Formula	Space group	System	Theory	Remark	Result	measured
Ba2MnTaO6	#139	-	r²SCAN+U	-	calculated band-gap energy 0.40 eV	-
CaAl2C2	P-3m1	-	hybrid DFT (HSE06)	-	calculated minimum vertical gap between the valence and conduction bands 2.76 eV	-
InMoO	#147	-	DFT (r2SCAN)	-	ΔE_f -1.00 eV per atom	-
Sc2Pd5Bi3	#7	-	r²SCAN+rVV10	-	magnetic moment 0.00 Bohr magnetons per atom	-
FeGa2Sn	#2	-	DFT (r2SCAN)	-	density ρ 6.51 g cm⁻³; decomposition energy (negative if stable) 78 meV atom⁻¹; cohesive energy 3.40 eV per atom; total DOS at the Fermi energy 0.30 per eV per atom	-
Nb6BiSb	#69	-	DFT (r2SCAN)	-	ΔE_f 0.06 eV per atom	-
gallium monoxide (GaO)	#58	-	hybrid DFT (HSE06)	-	calculated minimum vertical gap between the valence and conduction bands 3.43 eV	-
MnInO2(BO3)	#52	-	r²SCAN+U	-	average volume per atom 10.1 Å3/atom	-
CoPd11Si6	#38	-	DFT (r2SCAN)	-	density ρ 9.24 g cm⁻³; decomposition energy (negative if stable) 41 meV atom⁻¹; cohesive energy 4.94 eV per atom; total DOS at the Fermi energy 0.20 per eV per atom	-
alpha-NaFeO2-type SrHfN2	R-3m	-	DFT (r2SCAN)	-	calculated minimum vertical gap between the valence and conduction bands 1.25 eV	-
MgMn2ZnGe2	P4mm	-	DFT (r2SCAN)	-	K_0 70 GPa	-
Li5AsO	#62	-	r²SCAN+rVV10	-	magnetic moment 0.00 Bohr magnetons per atom	-
HfNbSi2	Pmma	-	DFT (r2SCAN)	-	ΔE_f -0.72 eV per atom	-
Sr2Y2CP2	I4/mmm	-	r²SCAN+rVV10	-	average volume per atom 24.7 Å3/atom	-
CuBi3	#147	-	r²SCAN+rVV10	-	magnetic moment 0.00 Bohr magnetons per atom	-
AlAsO4	P-62c	(11-20) surface	r²SCAN+rVV10	-	surface formation energy 0.10 J m⁻²	-
MnCoP2	#26	-	DFT (r2SCAN)	-	density ρ 6.25 g cm⁻³; decomposition energy (negative if stable) 55 meV atom⁻¹; cohesive energy 4.21 eV per atom; total DOS at the Fermi energy 0.41 per eV per atom	-
RbKLiAlH6	#166	-	DFT (r2SCAN)	-	average volume per atom 12.8 Å3/atom	-
Fe6IrO12	#148	-	DFT (r2SCAN)	-	density ρ 6.23 g cm⁻³; cohesive energy 5.05 eV per atom	-
Zr6SnSi2	P21/m	-	DFT (r2SCAN)	the magnetic order is undecided	largest atom-resolved magnetic moment 0.21 Bohr magnetons; μ_0M 0.00 T; magnitude of the spin polarisation P at the Fermi energy 13 %; magnetic energy difference ΔE = E_other − E_FM (lowest-energy other order) -2 meV per magnetic atom	-
BeAl2GeO6	#62	spin polarisation off	hybrid DFT (HSE06)	-	average volume per atom 8.4 Å3/atom	-
manganese(II) oxide (MnO)	#194	-	r²SCAN+U	-	largest atom-resolved magnetic moment 4.09 Bohr magnetons; μ_0M 0.00 T; magnetic energy difference ΔE = E_other − E_FM (lowest-energy other order) -90 meV per magnetic atom	MnO (Fm-3m): ordered moment 5 μB (for Mn, neutron diffraction)
MgTiWO6	#143	-	DFT (r2SCAN)	-	magnetic moment 0.00 Bohr magnetons per atom	-
Cs4Ag2VPS8	C2	-	hybrid DFT (HSE06)	-	density ρ 3.46 g cm⁻³; decomposition energy (negative if stable) 9 meV atom⁻¹	-
FeScAlCrTe6	#11	-	r²SCAN+rVV10	-	average volume per atom 27.2 Å3/atom	-
Ba2ScCrN4	Cmcm	-	DFT (r2SCAN)	-	average volume per atom 17.4 Å3/atom	-
La3Mg4Sb5O21	#5	-	r²SCAN+U	-	magnetic moment 0.00 Bohr magnetons per atom	-
Ca3Y2Sb4	#14	-	DFT (r2SCAN)	-	ΔE_f -1.28 eV per atom	-
YCoTiI7	#12	-	r²SCAN+U+rVV10	the magnetic order is undecided	magnetic moment 0.10 Bohr magnetons per atom	-
strontium subnitride (Sr2N)	#166	-	r²SCAN+rVV10	-	magnetic moment 0.00 Bohr magnetons per atom	-
Ba2HgAs2	Ibam	-	r²SCAN+rVV10	-	density ρ 6.36 g cm⁻³; decomposition energy (negative if stable) 52 meV atom⁻¹; cohesive energy 3.30 eV per atom	-
Th2COTe	#156	-	r²SCAN+rVV10	-	ΔE_f -2.00 eV per atom	-